Simulation summary

1. free-standing hexagonal BN monolayer with one B atom replaced by Na: HSE06 charge state with the lowest formation energy at midgap EF 0.00 e, upper limit of the stable charge-state range 0.00 e, lowest stable charge state -2 e
2. amorphous SiO2 film surface with an areal OH density of 4.1/nm², reaction O-H* + Ru(chd)(CO)3 → O-Ru(CO)3(chd·H)* (Ru(chd)(CO)3 = tricarbonyl(1,3-cyclohexadiene)ruthenium) at a full inhibitor layer of bis(dimethylamino)dimethylsilane (bound by SiMe2(NMe2)2 + H* → SiC4H12N* + C2H7N; 2.1 per nm²), less one molecule per cell,, supercell area 1.45 nm², p_gas = 10 Pa: transition-state theory on ωB97M-V//r²SCAN+rVV10 (remark: not checked against measurements; an unconfirmed saddle; one patch of a glass that a learned potential made; the product can fall back, so it assumes a further step that takes 1 s; the reference layer relaxed to a lower form; the slab has a lower form; with estimated vibrations) log10 of the net turnover frequency in s⁻¹ at 150 °C, neglecting competing reactions -13.2, log10 of the net turnover frequency in s⁻¹ at 250 °C, neglecting competing reactions -13.7, log10 of the net turnover frequency in s⁻¹ at 350 °C, neglecting competing reactions -13.9
3. gas-phase ligand exchange Ru(MeCp)2 + AlH3 → RuH(MeCp) + AlH2(MeCp): PBE0-D3(BJ)//ωB97X-D3(BJ) (remark: not checked against measurements) ΔHTS (298 K, singlet, step 1 of 2, vs. separated reactants) 59.5 kJ mol⁻¹
4. gaseous NiCl(OH), name: chloro(hydroxo)nickel: ωB97X-D3(BJ) zero point energy (ZPE) 0.364 eV
5. Heusler Ga2IrLi, structure optimized with r2SCAN: r²SCAN ρ₀λ product (constant mean free path approximation) 8.28 ×10⁻¹⁶ Ω m²
6. EI fragmentation MoBr2(CO)3 + e⁻ → [CO]⁺ + MoBr2(CO)2 + 2e⁻ (gas phase): PBE0-D3(BJ)//ωB97X-D3(BJ) (remark: not checked against measurements; a ground state's spin is unsure) reaction threshold energy from thermochemistry at 0 K 15.08 eV
7. YAG (YAG) (Ia-3d), Ti interstitial defect: r²SCAN with HSE06 band edges (remark: a lower state may be missing; less sure for a partly filled d or f shell; an unsure finite-size correction; the host's gap may be too narrow) (+4/+3) transition level above the valence band 2.92 eV, (+4/+3) transition level below the conduction band 3.34 eV, (+3/+2) triple donor level above the valence band 4.14 eV, (+3/+2) triple donor level below the conduction band 2.12 eV
8. BCl3 adsorbed on bare Cu2O(111), coverage 0.81 per nm², intact: HSE06-D3//r²SCAN+rVV10 (remark: not checked against measurements; the surface is metastable, as it has a lower form) Ead (negative values indicate attraction to the surface) -3.09 eV
9. O2* on Co(0001): rev-vdW-DF2 (remark: some starts fell apart, so it may be short-lived) change in zero-point energy upon adsorption 0.03 eV, adsorbate net charge from Bader charge analysis -0.77 e, ΔΦ_ads at an area of 0.85 nm² per adsorbate 0.57 eV, highest harmonic vibrational frequency of the adsorbate 969 1/cm
10. tetragonal (P42/nmc) ZrO2 with Ce on 6.25% of the cation sites, clamped to the polar phase's (001) plane at +1% biaxial strain, in its own lowest orientation, one quasi-random Zr30Ce2O64 cell: r²SCAN+rVV10 volume per cation site 34.84 Å³, average biaxial film stress σf (compressive negative) 5.0 GPa
11. pristine TiN(100), reaction [C6H5S]* + Ru(tmm)(CO)3 → [C6H5S]Ru(tmm)(CO)2* + CO (Ru(tmm)(CO)3 = tricarbonyl(trimethylenemethane)ruthenium) at a full inhibitor layer of benzenethiol (bound by PhSH → C6H5S* + ½ H2; 2.8 per nm²), supercell area 1.78 nm², p_gas = 10 Pa: transition-state theory on r²SCAN+rVV10 (remark: not checked against measurements; the separated products may be too high; with estimated vibrations) Ea,des of the gaseous product at 250 °C (Arrhenius) 0.77 eV, log10(A_des / s⁻¹) for the gaseous product at 250 °C 15.8, log10 k_des (k_des in s⁻¹) for the gaseous product at 250 °C 8.3
12. hexagonal Pb3Lu5 (P63/mcm), structure optimized with r2SCAN: r²SCAN + Boltzmann transport with a constant mean free path (remark: not checked against measurements) orbital MR (B ⊥ I, Bλ = 100 T nm, three-axis average) 2.8 %, orbital MR (B ⊥ I, Bλ = 1000 T nm, three-axis average) 64 %, longitudinal orbital MR (three-axis average, field × mean free path = 100 T nm) 1.2 %, longitudinal orbital MR (three-axis average, field × mean free path = 1000 T nm) 22 %
13. cubic molybdenum (Mo) (Im-3m), N interstitial defect, most stable position, N coordination: 6 Mo: r²SCAN lowest of the three local vibrational mode energies of N (host atoms fixed) 45 meV, N vibrational energy ħω (middle of three modes, frozen host lattice) 45 meV, highest N vibrational frequency ħω in the rigid-lattice approximation 102 meV
14. amorphous In-Ga-Zn oxide (In:Ga:Zn = 1:1:2), In atom (neighbours O at 2.10, 2.11, 2.14 and 2.18 Å; nearest metal Zn at 2.81 Å; 2.06 Å from the defect) with the most spin in its sphere at an O vacancy (charge +1; the missing O was bonded to 3 In and 1 Zn; nearest metals Zn at 1.9 Å, In at 2.1 Å, In at 2.4 Å, In at 2.7 Å and Zn at 3.6 Å): HSE06 on r²SCAN geometries (remark: a learned potential made the glass; it may ionize in a larger cell; this form is never the stable one in HSE06) atomic s spin population ρs in the PAW sphere 0.139 electrons, p-orbital spin population in the atom's PAW sphere 0.062 electrons, on-site d spin population (PAW sphere) 0.009 electrons
15. magnesium oxide (MgO), As interstitial migration, path: the lowest for long-range travel, charge -1: r²SCAN (remark: not checked against measurements) migration barrier 1.06 eV, ΔVm (> 0 if the migration barrier rises under compression) 3.7 Å³, minimum ∂Em/∂ε_biax over orientations, (001) plane, tensile strain positive -166 meV/%, dE_m/dε for in-plane biaxial strain, (001) plane (ε > 0 in tension, max. over orientations) 2 meV/%, minimum strain derivative of the migration barrier over orientations, uniaxial stress along [110] (tensile strain positive) -167 meV/%, maximum strain derivative of the migration barrier over orientations, uniaxial stress along [110] (tensile strain positive) 9 meV/%
16. rutile TiO2 with 2 Sc for Ti and 2 interstitial H in 8 formula units, lowest arrangement found, stress-free, space group P1, the ideal rutile cell's axes a ≤ b: LDA (remark: not checked against measurements; undoped rutile TiO2 comes out much too soft; includes local shifts around the defects) mean polar off-centring of titanium along the a axis 0.058 Å, b component of the average Ti polar displacement 0.021 Å, mean polar displacement Δ_Ti along c 0.015 Å, ionic polarization calculated from formal charges 6.3 μC cm⁻²
17. amorphous GaZnO_x (Ga/Zn = 5/1), O atom (neighbours Ga at 1.84 Å (which has 5 O), Zn at 1.87 Å (4 O), Ga at 1.87 Å (5 O); 2.74 Å from the defect) at an O vacancy holding one H (charge +1; as H on metal; the missing O was bonded to 3 Ga; nearest metals Ga at 1.8 Å, Ga at 2.0 Å, Ga at 2.0 Å, Zn at 3.2 Å and Ga at 3.4 Å): r²SCAN (remark: not checked against measurements; a learned potential made the glass; includes a lasting rearrangement of the glass; without the cell's charged background, about 0.2 eV higher per unit of positive charge; with the core hole its sign may differ) initial-state O 1s core-level shift (CLS) from the mean O binding energy in the defect-free film -0.84 eV, initial-state ΔBE(O 1s) vs. the same atom without the defect -1.27 eV
18. porous organosilicate glass (SiCOH) with two methyl groups to three Si (modelled as Si27C18O45H54), reaction Si-CH3 + HCl → Si-Cl + CH4 of one molecule with one Si-CH3 bond, at one 1.84 Å bond picked for a low transition state, with the attacked Si bonded to O at 1.61, O at 1.63, O at 1.63 and C at 1.84 Å, and the leaving C to 3 H and 1 Si at angles of 111°, 111° and 112° to the bond: r²SCAN+rVV10 (remark: this method missed its lab check on reaction energies; the glass is a bond-switching model) reaction free energy ΔG (T = 25 °C, p = 1 bar for each gas, byproduct desorbed into the gas) -0.99 eV, reaction free energy ΔG (T = 400 °C, p = 1 bar for each gas, byproduct desorbed into the gas) -0.94 eV, reaction free energy ΔG (T = 900 °C, p = 1 bar for each gas, byproduct desorbed into the gas) -0.84 eV
19. Zn(C2H5)2Cl* → Zn(C2H5)2* + Cl* on Ru(0001): r²SCAN+rVV10//rev-vdW-DF2 (remark: the same calculation in rev-vdW-DF2 missed its lab check; a reactant or product has no intact minimum; further bonds break past the saddle) Ea from the adsorbed reactant 0.13 eV
20. α-alumina, substitutional Se impurity at the O site: HSE06 (remark: a charge may not be stable; an unsure finite-size correction; the carriers may be the host's own; the host's gap may be too narrow) (+6/+5) transition level above the valence band 0.19 eV, (+6/+5) transition level below the conduction band 7.92 eV
21. otherwise pristine 2×1-reconstructed silicon (001) surface, band of the Ge-H stretch of GeH bonded to Ge and two Si (2 modes per cell) at the reacting site before the step H* + H* → H2(g) (at the two atoms of one dimer (Ge-H and Ge-H)), cell covering 2.4 square nanometres: r²SCAN+rVV10 mean bond distance of the stretching bonds 1.537 Å, Cartesian harmonic force constant k coupling the two atoms along their bond 15.3 eV/Å²
22. amorphous InGaO_x (In/Ga = 3/1), In atom (with a share of the trapped electrons; neighbours O at 2.14, 2.18, 2.23 and 2.35 Å; nearest metal Ga at 2.70 Å; 3.79 Å from the defect) at an O vacancy holding one H (charge -1; as H on metal; the missing O was bonded to 1 In and 2 Ga; nearest metals Ga at 1.8 Å, In at 2.0 Å, Ga at 2.7 Å, Ga at 3.0 Å and Ga at 3.5 Å): LAK on r²SCAN geometries (remark: such values missed their lab check, which had only other elements; a learned potential made the glass; it may ionize in a larger cell; metals trap two of the electrons, and in HSE06 such forms are almost never as stable as charge +1; the sign means little, as η is near 1) QCC C_Q for In-115 322 MHz, EFG tensor asymmetry 0.92
23. Mo_Ir in Ir(100) (site depth 1.8 Å): BEEF-vdW on rescaled rev-vdW-DF2 geometries (remark: the same calculation in rev-vdW-DF2 missed its lab check on pure metals; the real surface reconstructs, unlike this one) substitution energy of Mo for Ir relative to bulk Mo and bulk Ir -1.36 eV, energy of segregation from the corresponding site 3.8 Å deep to this site (negative if favorable) -0.43 eV
24. a free-standing (101) film of 4 cation layers cut from anatase (I41/amd) TiO2, at -2% biaxial strain, bare: one-shot HSE06 on r²SCAN+rVV10 orbitals and geometries (remark: not checked against measurements; one-shot gaps come out too wide in this compound; the k-mesh can miss a band edge) mean electron affinity χ of the two faces, referenced to the bulk conduction band minimum 4.29 eV
25. sliding parallel H-MoTe2 bilayer (initial stacking AbA BcB, final stacking AbA CaC), layers pressed together at 0.5 GPa, registry given from bottom to top, anions as capital letters: r²SCAN+rVV10 (remark: not checked against measurements) FK-model line energy of a shear stacking boundary 0.926 eV/nm, FK-model line energy of a tensile stacking boundary 1.491 eV/nm, Frenkel–Kontorova soliton width for a tensile wall 5.29 nm
26. wurtzite ZnO with germanium substituted on 4.17% of cation sites and a compensating cation-vacancy concentration of 4.17% of cation sites, zero external stress, random alloy modelled by one Zn44Ge2O48 SQS, no domain walls: PBEsol (remark: the same calculation in r2SCAN+rVV10 missed its lab check; the gap is narrow, which makes responses unsure) piezoelectric tensor component d33 12.7 pm/V, piezoelectric tensor component d31 -6.4 pm/V, piezoelectric tensor component d15 -13.5 pm/V, substrate-clamped piezoelectric response d33,f along c 6.48 pm/V
27. HfO2:Sr (Pca2₁, 3.12% cation-site substitution, 1.56% of O sites vacant for charge balance), (111) film with εxx = εyy = +3% in the film plane, one Hf31SrO63 SQS supercell, homogeneous reversal, former spacer layers carrying the polarization afterwards and former polar layers acting as spacers: HSE06 on r²SCAN+rVV10 geometries calculated energy gap (at the transition state) 5.5 eV
28. a-InGaZnO4 (low density, 5.24 g/cc), In atom (neighbours O at 2.04, 2.11, 2.13, 2.27 and 2.35 Å; nearest metal Zn at 2.83 Å; 4.79 Å from the defect) at an O vacancy (charge +1; the missing O was bonded to 2 Ga and 2 Zn; nearest metals Ga at 1.7 Å, Zn at 2.1 Å, Zn at 2.3 Å, Ga at 2.6 Å and Zn at 3.5 Å): LAK on r²SCAN geometries (remark: not checked against measurements; a learned potential made the glass; the structure isn't a minimum in HSE06; the isotropic part lacks core polarization; this form is never the stable one in HSE06) ¹¹⁵In hyperfine tensor average (Axx + Ayy + Azz)/3 83.8 MHz, weakest principal hyperfine coupling to the indium-115 nucleus 82.1 MHz, ¹¹⁵In HFCC (intermediate-magnitude principal component) 82.3 MHz, largest-magnitude eigenvalue of the In-115 hyperfine matrix 86.9 MHz
29. gas-phase reaction Y(vinyl)3 → Y(vinyl)2 + vinyl: r²SCAN-D4//PBE0-D3(BJ) (remark: not checked against measurements) ΔH_diss(298 K) of the bond 321.3 kJ mol⁻¹
30. thermal ALD of Al3Sc on Al/Sc-terminated Al3Sc(111) from Sc(MeCp)3, then Al(CH3CH(CH2)CH3)3, doses: 10 Pa for 2 s then 100 Pa for 10 s, with 5 s purges: a mean-field microkinetic model on optB88-vdW//rev-vdW-DF2 (worse than guessing on published processes) (remark: this model missed its lab check; growth from the precursor alone may be false; the precursor already loosens a ligand as it lands; the model has no sink for the precursor's carbon, so any that stays limits growth; the cycles deposit an excess of the co-reactant's metal, with solid C favoured; the co-reactant alone keeps depositing its own metal) net Al growth per cycle at 200 °C 200 atoms/nm², net Sc growth per cycle at 200 °C 0.00 atoms/nm²
31. isolated neutral Mg–Au diatomic system, lowest electronic state found, relative to the separated-atom limit: scalar-relativistic ωB97M-V (remark: not checked against measurements) interaction energy at a separation of 2 Å 0.037 eV, interaction energy at a separation of 2.2 Å -0.989 eV
32. tetragonal (P42/nmc) ZrO2 doped with 12.5 at.% Ge (cation basis), fully relaxed Zr28Ge4O64 supercell, one special quasi-random structure: r²SCAN (remark: not checked against measurements; the tetragonal cell is distorted, and is tetragonal only on average) direction-averaged optical permittivity 4.94